Simulation summary

- wurtzite GaN (P63mc), P on N's site next to interstitial F, charge -1, Cs symmetry, local vibrational mode: the 2nd highest of 9, mostly of atoms other than the defect's F: r2SCAN (remark: the structure may be metastable in r2SCAN) mode kinetic energy fraction on N at 2.33 Å from the defect's F 0.43, mode kinetic energy fraction on N at 2.34 Å from the defect's F 0.38, KE(defect F)/KE(mode) 0.07